Formula  Space group  System  Functional  Remark  Result
Cs2HfNa2Se4  C222, #21  -  MN15-L  -  hole effective mass (harmonic mean over directions) 1.488 m₀
HfMg2O4  C2/m, #12  -  DFT (LDA)  -  hole effective mass (harmonic mean over directions) 0.833 m₀
Be4CdS3Te2  Imm2, #44  -  DFT-PBEsol  -  hole effective mass (harmonic mean over directions) 0.433 m₀
C12H10CuN12  P-1  +1.5% biaxial strain in the (001) plane, other dimensions held  HSE06+D3(BJ)  -  hole effective mass (harmonic mean over directions) 4.060 m₀; highest spin moment of any atom 0.749 Bohr magnetons
Br3CaIn  Pnma, #62  -  DFT (r2SCAN)  -  hole effective mass (harmonic mean over directions) 1.151 m₀
Li2Ni2O6Te  C2/m, #12  -  DFT-PBEsol  not the ground state; doubtful  hole effective mass (harmonic mean over directions) 5.504 m₀
demicheleite-(Br) (BiBrS)  -  +2.4% biaxial strain in the (010) plane  GLLB-SC  -  hole effective mass (harmonic mean over directions) 1.084 m₀
MgCN2  R-3m  -2% uniaxial strain along [0001]  r2SCAN+rVV10  -  hole effective mass (harmonic mean over directions) 1.134 m₀; ΔE vs. the undeformed cell 5.227 meV per atom; stress along the uniaxial loading direction (positive for tension) -7.549 GPa
AlBGaP3  Imm2, #44  -  rSCAN  -  hole effective mass (harmonic mean over directions) 0.290 m₀
CdGeLi2Te4  I-42m, #121  -  GAM  -  hole effective mass (harmonic mean over directions) 0.358 m₀
C8H6S2  P21/c  -0.75% uniaxial strain along [001]  r2SCAN+D3(BJ)  doubtful  hole effective mass (harmonic mean over directions) 4.215 m₀
BrF4NO  I4cm, #108  at 1 GPa  r2SCAN+D3(BJ)  doubtful: two programs disagree under rev-vdW-DF2  hole effective mass (harmonic mean over directions) 6.696 m₀